Computed values

crystal & case & functional & d_min(N–Y), q = -1 [Å] & Δr(N) from the lattice site, q = -1 [Å] \\
\hline
bixbyite yttrium oxide & N atom occupying an O lattice site (N_O) & DD-RSH-CAM & 2.21 & 0.03 \\